{"compound": "Zr₂TiSnO₈", "space_group": "P2, no. 3", "method": "DFT-r2SCAN", "remark": "signs depend on the cell's orientation", "piezoelectric strain coefficient d14 [pC/N]": 13.5, "piezoelectric strain coefficient d16 [pC/N]": -12.1, "piezoelectric strain coefficient d21 [pC/N]": 0.7, "piezoelectric strain coefficient d22 [pC/N]": -2.8, "piezoelectric strain coefficient d23 [pC/N]": -1.0, "piezoelectric strain coefficient d25 [pC/N]": 4.6}
{"compound": "La₂ZnS₄", "space_group": "Pnma, no. 62", "system": "at a temperature of 600 K", "method": "r²SCAN+rVV10", "lattice thermal conductivity κL [W/mK]": 1.1, "monoisotopic lattice thermal conductivity [W/mK]": 1.1, "phonon thermal conductivity for a grain size of 100 nm [W/mK]": 0.91, "lattice thermal diffusivity (D_lat) [mm²/s]": 0.76, "CV/V [MJ/(m³ K)]": 1.49, "anharmonic phonon linewidth as a percentage of phonon frequency (weighted by heat capacity)": 5.1}
{"compound": "tetragonal YNbO₄", "space_group": "I4₁/a, no. 88", "system": "oxygen 1s core state, reference: IrO2, in space group 136", "method": "DFT-r2SCAN", "binding energy EB (E_VBM = 0) [eV]": 527.81, "BE shift [eV]": -2.19, "initial-state shift [eV]": -3.63, "screening contribution to the core-level shift [eV]": 1.44}
{"compound": "BaDy2S4", "space_group": "Pnma", "system": "at 300 K", "method": "r²SCAN+rVV10", "frequency ω at which the normalized cumulative κL of 100 nm grains reaches 50% [cm⁻¹]": 58, "frequency ω at which the normalized cumulative κL of 100 nm grains reaches 90% [cm⁻¹]": 112}
{"compound": "Y₃AlO₆", "space_group": "R3̄, no. 148", "system": "electrons in the conduction band", "method": "r²SCAN+SOC", "Seebeck coefficient at 300 K and a carrier concentration of 1e+18 cm⁻³ [μV/K]": -688, "Seebeck coefficient at 300 K and a carrier concentration of 1e+19 cm⁻³ [μV/K]": -490, "Seebeck coefficient at 300 K and a carrier concentration of 1e+20 cm⁻³ [μV/K]": -296, "Seebeck coefficient at 300 K and a carrier concentration of 1e+21 cm⁻³ [μV/K]": -125}
{"compound": "SrTiIrO₆", "space_group": "P312, no. 149", "method": "r²SCAN and HSE06", "highest polar LO phonon frequency [cm⁻¹]": 725}
{"compound": "K2NaCo(CN)6", "space_group": "P21/c", "method": "DFT-r2SCAN", "optical dielectric constant": 2.47, "ε_ion": 2.91, "index of refraction (n)": 1.57, "birefringence": 0.017, "normal-incidence reflectance below the band gap": 0.050, "αel [Å³ per formula unit]": 21.1}
{"compound": "LaAuSb₂", "space_group": "P4/nmm, no. 129", "system": "electrons in the conduction band", "method": "r²SCAN+SOC", "remark": "The undoped crystal's own electrons and holes change the coefficient by 10 μV/K or more up to 10²¹ per cm³ at 300 K, up to 10²¹ at 600 K and up to 10²¹ at 900 K, and the second set's often at heavier doping and lower temperature too. Those values hang on the overlap, and on giving electrons and holes the same relaxation time. r2SCAN can close a real gap. HSE06 gives these bands no gap", "Seebeck coefficient at 900 K and a carrier concentration of 1e+18 cm⁻³ [μV/K]": -26, "Seebeck coefficient at 900 K and a carrier concentration of 1e+19 cm⁻³ [μV/K]": -26, "Seebeck coefficient at 900 K and a carrier concentration of 1e+20 cm⁻³ [μV/K]": -25, "Seebeck coefficient at 900 K and a carrier concentration of 1e+21 cm⁻³ [μV/K]": -11}
{"compound": "LaRh₂Ge₂", "space_group": "I4/mmm, no. 139", "method": "DFT-r2SCAN", "plasma frequency along the a axis [eV]": 3.2, "c-axis plasma frequency [eV]": 5.3}
{"compound": "V₄Mo₂O₁₃", "space_group": "P1, no. 1", "method": "r²SCAN+U and HSE06", "maximum longitudinal piezoelectric stress coefficient [C/m²]": 0.83, "piezoelectric coefficient d33 maximized over crystal orientation [pC/N]": 8.3, "maximum piezoelectric strain constant in shear [pC/N]": 11.3, "magnitude of the hydrostatic piezoelectric strain constant [pC/N]": 3.7, "max. longitudinal piezo voltage constant g [mV m/N]": 77.7, "highest thickness coupling coefficient k_t² [%]": 5.0}
{"compound": "Bi2In2Se5", "space_group": "P-3m1", "method": "r²SCAN+SOC", "remark": "The undoped crystal's own electrons and holes change the coefficient by 10 μV/K or more up to 10²⁰ per cm³ at 300 K, up to 10²¹ at 600 K and up to 10²¹ at 900 K, and the second set's often at heavier doping and lower temperature too. Those values, of which some even have their sign reversed, hang on the overlap, and on giving electrons and holes the same relaxation time. r2SCAN can close a real gap. HSE06 gives these bands no gap", "conductivity-to-relaxation-time ratio (undoped, a direction, 300 K) [×10¹⁸ per Ω m s]": 64, "conductivity-to-relaxation-time ratio (undoped, a direction, 600 K) [×10¹⁸ per Ω m s]": 69, "conductivity-to-relaxation-time ratio (undoped, a direction, 900 K) [×10¹⁸ per Ω m s]": 76, "c-axis electrical conductivity per relaxation time σ/τ of the undoped material at 300 K [×10¹⁸ per Ω m s]": 20, "c-axis electrical conductivity per relaxation time σ/τ of the undoped material at 600 K [×10¹⁸ per Ω m s]": 28, "c-axis electrical conductivity per relaxation time σ/τ of the undoped material at 900 K [×10¹⁸ per Ω m s]": 36}
{"compound": "Mg₃Ni₂Ga", "space_group": "Fd3̄m, no. 227", "method": "DFT-r2SCAN", "Drude plasma frequency [eV]": 4.3, "vF,rms [×10⁶ m/s]": 0.53, "logarithmic average phonon frequency ω_log [meV]": 20, "ħω̄_2 [meV]": 23, "λ⟨ω²⟩ [meV²]": 98, "median phonon energy weighted by α²F(ω)/ω [meV]": 20}
{"compound": "RbCuO", "space_group": "I4/mmm, no. 139", "system": "at a temperature of 300 K", "method": "DFT-r2SCAN", "median phonon mean free path for heat conduction [nm]": 17, "median velocity of the phonons responsible for heat conduction [km s⁻¹]": 1.5, "τ_median of heat-conducting phonons [ps]": 9.6}
{"compound": "scheelite-type YVO4", "space_group": "I41/a", "method": "DFT-HSE06", "optical dielectric constant": 4.28, "index of refraction (n)": 2.07, "birefringence": 0.083, "normal-incidence reflectance below the band gap": 0.121, "αel [Å³ per formula unit]": 8.83, "experiment": "YVO4 (I41/amd): size of the birefringence 0.2268 (single crystal, at 589 nm, positive uniaxial); YVO4 (tetragonal, I41/amd): refractive index 2.1 (single crystal, average index)"}
{"compound": "Cd3BeS4", "space_group": "I-42m", "method": "DFT-HSE06", "optical dielectric constant": 5.19, "index of refraction (n)": 2.28, "birefringence": 0.019, "normal-incidence reflectance below the band gap": 0.152, "αel [Å³ per formula unit]": 24.5}
{"compound": "SmAuSn", "space_group": "P6₃mc, no. 186", "method": "DFT-r2SCAN", "highest phonon frequency ω_max [cm⁻¹]": 166, "⟨ωph⟩ [cm⁻¹]": 103, "Debye temperature θD from the average phonon frequency [K]": 197, "max. phononic bandgap width [cm⁻¹]": 0, "zero-point vibrational energy (ZPVE) [meV/atom]": 19.1, "specific heat cv at 298 K [J/g·K]": 0.157}